{"formula": "initially bare Si(100), with buckled dimers (p(2×2)), after adsorbing 8.5 Cl per nm²", "case": "reaction HCl(g) → Cl(surface) + 1/2 H2(g), 1.18 nm² cell", "xc": "HSE06//r²SCAN+rVV10", "remark": "r2SCAN+rVV10 missed its lab check on metals; a rebuilt layer, which a real surface needn't reach", "cumulative average reaction energy up to this coverage, starting from zero [eV]": -1.28}
{"formula": "initially bare Cu(110), after adsorbing 22.3 F per nm²", "case": "reaction HF(g) → F(surface) + 1/2 H2(g), 0.72 nm² cell", "xc": "r²SCAN+rVV10", "remark": "this method missed its lab check; a rebuilt layer, which a real surface needn't reach", "cumulative average reaction energy up to this coverage, starting from zero [eV]": -0.15}
{"formula": "O-adsorbed diamond(100) (θ = 1.0 O/nm², clean starting surface: 2×1, symmetric dimers)", "case": "reaction H2O(g) → O(surface) + H2(g), 1.01 nm² supercell", "xc": "rev-vdW-DF2//r²SCAN+rVV10", "remark": "r2SCAN+rVV10 missed its lab check on metals; r2SCAN+rVV10's magnetism here may be an artefact", "cumulative average reaction energy up to this coverage, starting from zero [eV]": 0.22}
{"formula": "initially unpassivated nickel (110) surface with hydrogen adsorbed to an areal density of 1.5 atoms/nm²", "case": "reaction 1/2 H2(g) → H(surface), 0.68 nm² supercell", "xc": "RPBE//r²SCAN+rVV10", "remark": "r2SCAN+rVV10 missed its lab check; its electronic state is in doubt", "cumulative average reaction energy up to this coverage, starting from zero [eV]": -0.13}
{"formula": "initially unpassivated iridium (111) surface with nitrogen adsorbed to an areal density of 5.2 atoms/nm²", "case": "reaction N(g) → N(surface), 0.76 nm² supercell", "xc": "rev-vdW-DF2//r²SCAN+rVV10", "remark": "r2SCAN+rVV10 missed its lab check", "cumulative average reaction energy up to this coverage, starting from zero [eV]": -5.27}
{"formula": "initially unpassivated aluminum (110) surface with nitrogen adsorbed to an areal density of 17.8 atoms/nm²", "case": "reaction N(g) → N(surface), 0.90 nm² supercell", "xc": "r²SCAN+rVV10", "remark": "this method missed its lab check; a rebuilt layer, which a real surface needn't reach", "cumulative average reaction energy up to this coverage, starting from zero [eV]": -7.22}
{"formula": "rearranged form of bare monoclinic HfO2(001), after adsorbing 0.9 HCl per nm²", "case": "reaction HCl(g) → HCl(surface, split or whole), 1.05 nm² cell", "xc": "RPBE//r²SCAN+rVV10", "remark": "not checked against measurements", "cumulative average reaction energy up to this coverage, starting from zero [eV]": -1.95}
{"formula": "anatase TiO2(101), initially without adsorbates, modified by swapping 2.6 O per square nanometre for 2 F apiece", "case": "reaction O(surface) + 2 HF(g) → 2 F(surface) + H2O(g), 1.16 nm² supercell", "xc": "HSE06//r²SCAN+rVV10", "remark": "not checked against measurements", "cumulative average reaction energy up to this coverage, starting from zero [eV]": -1.33, "mean reaction energy between 1.7 nm⁻² and this coverage [eV]": -1.29}
{"formula": "reconstructed clean β-Si3N4(0001) surface after replacement of 1.3 N atoms per nm² with 3 F each", "case": "reaction N(surface) + 3/2 F2(g) → 3 F(surface) + 1/2 N2(g), 1.50 nm² supercell", "xc": "RPBE//r²SCAN+rVV10", "remark": "not checked against measurements; a rebuilt layer, which a real surface needn't reach; its edge-sharing tetrahedra may be unusually reactive", "cumulative average reaction energy up to this coverage, starting from zero [eV]": -15.00}
{"formula": "4H-SiC(0001), with one H on each top Si atom, after replacing 6.1 H per nm² by F", "case": "reaction H(surface) + HF(g) → F(surface) + H2(g), 0.98 nm² supercell", "xc": "RPBE//r²SCAN+rVV10", "remark": "r2SCAN+rVV10 missed its lab check on metals; on the hexagonally stacked one of this polytype's two terraces", "cumulative average reaction energy up to this coverage, starting from zero [eV]": -1.09, "mean reaction energy between 3.1 nm⁻² and this coverage [eV]": -1.07}
{"formula": "initially bare TiN(100) with 5.6 N per nm² removed and 2 O put in place of each", "case": "reaction N(surface) + O2(g) → 2 O(surface) + 1/2 N2(g), 0.71 nm² supercell", "xc": "RPBE//r²SCAN+rVV10", "remark": "not checked against measurements; a rebuilt layer, which a real surface needn't reach", "cumulative average reaction energy up to this coverage, starting from zero [eV]": -5.57}
{"formula": "Ge(100) slab with Br surface coverage of 9.4 atoms per square nanometre, built from the bare p(2×2) surface with buckled dimers", "case": "reaction Br(g) → Br(surface), 1.28 nm² supercell", "xc": "HSE06//r²SCAN+rVV10", "remark": "r2SCAN+rVV10 missed its lab check on metals; a rebuilt layer, which a real surface needn't reach", "cumulative average reaction energy up to this coverage, starting from zero [eV]": -2.47}
{"formula": "F-substituted a-InGaZnO4 (initially bare, 1.7 O nm⁻² replaced, 2 F for each)", "case": "reaction O(surface) + F2(g) → 2 F(surface) + 1/2 O2(g), 1.16 nm² supercell", "xc": "RPBE//r²SCAN+rVV10", "remark": "not checked against measurements; one patch of a glass that a learned potential made", "cumulative average reaction energy up to this coverage, starting from zero [eV]": -4.45}
{"formula": "initially bare GaAs(110), after adsorbing 5.9 Cl per nm²", "case": "reaction 1/2 Cl2(g) → Cl(surface), 1.35 nm² cell", "xc": "rev-vdW-DF2//r²SCAN+rVV10", "remark": "r2SCAN+rVV10 missed its lab check on metals; a rebuilt layer, which a real surface needn't reach", "cumulative average reaction energy up to this coverage, starting from zero [eV]": -1.84, "mean reaction energy between 4.4 nm⁻² and this coverage [eV]": -2.09}
{"formula": "initially unpassivated ruthenium (0001) surface with chlorine adsorbed to an areal density of 4.0 atoms/nm²", "case": "reaction HCl(g) → Cl(surface) + 1/2 H2(g), 0.76 nm² supercell", "xc": "rev-vdW-DF2//r²SCAN+rVV10", "remark": "r2SCAN+rVV10 missed its lab check", "cumulative average reaction energy up to this coverage, starting from zero [eV]": -1.69}
{"formula": "bromine-modified α-Al2O3(0001) (5.1 O/nm² of the bare surface replaced, each by 2 Br)", "case": "reaction O(surface) + 2 HBr(g) → 2 Br(surface) + H2O(g), 1.37 nm² supercell", "xc": "HSE06//r²SCAN+rVV10", "remark": "not checked against measurements; a rebuilt layer, which a real surface needn't reach", "cumulative average reaction energy up to this coverage, starting from zero [eV]": -0.58, "mean reaction energy between 2.9 nm⁻² and this coverage [eV]": 0.56}